[RPBE on r2SCAN+rVV10 geometries] ferroelectric Pca2_1 Hf0.5Zr0.5O2(001) film sandwiched between Ti-terminated TiN(111) electrodes under short-circuit conditions, 8 cation planes thick, ordered alloy, rock-salt TiN strained to fit the film, single domain, polarization counted from cubic fluorite, with Si in place of all the outermost cations at its top interface, polarized toward the top interface (remark: not checked against measurements; an interface reacted): out-of-plane electric field in the film (negative when opposite to the polarization) = -2.2 MV/cm